DFT results

With ωB97M(2)//PBE0-D3(BJ), we obtain for the gas-phase reaction CCl4 → CCl3 + Cl a bond dissociation enthalpy, ΔH_298 of 286.4 kJ/mol. With PBE0-D3(BJ), we obtain for the gas-phase reaction Mo(NtBu)2(NMe2)2 → Mo(NtBu)2(NMe2) + NMe2 (remark: not checked against measurements) a bond dissociation enthalpy, ΔH_298 of 303.1 kJ/mol and an entropy of reaction at 298 K and 1 bar of 199 J/(mol K). With r2SCAN-D4//PBE0-D3(BJ), we obtain for the gas-phase reaction TiBr(NMe2)3 → TiBr(NMe2)2 + NMe2 (remark: not checked against measurements) a bond dissociation enthalpy, ΔH_298 of 330.3 kJ/mol. With ωB97M-V//PBE0-D3(BJ), we obtain for the gas-phase reaction GaH3(CO) → GaH3 + CO (remark: this method missed its lab check) a bond dissociation enthalpy, ΔH_298 of 27.0 kJ/mol, a reaction free energy at 298 K and 1 bar of -8 kJ/mol, a reaction free energy at 500 K and 1 bar of -32 kJ/mol and a reaction free energy at 700 K and 1 bar of -55 kJ/mol. Calculations on the gas-phase reaction ScCp3 → ScCp2 + Cp with ωB97M(2)//PBE0-D3(BJ) (remark: not checked against measurements) yield a bond dissociation enthalpy, ΔH_298 of 318.9 kJ/mol. Calculations on the gas-phase reaction Cr(C6H6)(CO)3 → Cr(C6H6)(CO)2 + CO with r2SCAN-D4//PBE0-D3(BJ) (remark: this method missed its lab check; a ground state's spin is unsure) yield a bond dissociation enthalpy, ΔH_298 of 223.2 kJ/mol. Calculations on the gas-phase reaction GaMe2(NEtMe) → GaMe2 + NEtMe with CCSD(T)//PBE0-D3(BJ) (remark: not checked against measurements) yield a bond dissociation enthalpy, ΔH_298 of 345.8 kJ/mol. With ωB97M-V//PBE0-D3(BJ), we obtain for the gas-phase reaction Hf(iBu)Cl3 → HfCl3 + iBu (remark: not checked against measurements) a bond dissociation enthalpy, ΔH_298 of 310.8 kJ/mol, a reaction free energy at 298 K and 1 bar of 254 kJ/mol, a reaction free energy at 500 K and 1 bar of 214 kJ/mol and a reaction free energy at 700 K and 1 bar of 174 kJ/mol. Calculations on the gas-phase reaction PMe2(iBu) → PMe2 + iBu with ωB97M(2)//PBE0-D3(BJ) yield a bond dissociation enthalpy, ΔH_298 of 307.6 kJ/mol. With CCSD(T)//PBE0-D3(BJ), we obtain for the gas-phase reaction MnCp(CO)2(PMe3) → MnCp(CO)(PMe3) + CO a bond dissociation enthalpy, ΔH_298 of 226.0 kJ/mol. Calculations on the gas-phase reaction AgCl(PMe3) → AgCl + PMe3 with ωB97M(2)//PBE0-D3(BJ) (remark: not checked against measurements) yield a bond dissociation enthalpy, ΔH_298 of 184.2 kJ/mol. Calculations on the gas-phase reaction B(CH2tBu)Cl2 → BCl2 + CH2tBu with PBE0-D3(BJ) (remark: not checked against measurements) yield a bond dissociation enthalpy, ΔH_298 of 414.8 kJ/mol and an entropy of reaction at 298 K and 1 bar of 199 J/(mol K). With ωB97M(2)//PBE0-D3(BJ), we obtain for the gas-phase reaction MnCp(CO)2(PF3) → MnCp(CO)2 + PF3 (remark: this method missed its lab check; far from the other functionals; a ground state's spin is unsure) a bond dissociation enthalpy, ΔH_298 of 312.3 kJ/mol. With r2SCAN-D4//PBE0-D3(BJ), we obtain for the gas-phase reaction BiMe2F → BiMe2 + F (remark: not checked against measurements) a bond dissociation enthalpy, ΔH_298 of 423.2 kJ/mol. With CCSD(T)//PBE0-D3(BJ), we obtain for the gas-phase reaction Mn(CF3)(CO)5 → Mn(CF3)(CO)4 + CO a bond dissociation enthalpy, ΔH_298 of 150.9 kJ/mol. Calculations on the gas-phase reaction Si(NMe2)2(OiPr)2 → Si(NMe2)(OiPr)2 + NMe2 with ωB97M-V//PBE0-D3(BJ) (remark: not checked against measurements) yield a bond dissociation enthalpy, ΔH_298 of 438.7 kJ/mol, a reaction free energy at 298 K and 1 bar of 376 kJ/mol, a reaction free energy at 500 K and 1 bar of 332 kJ/mol and a reaction free energy at 700 K and 1 bar of 288 kJ/mol.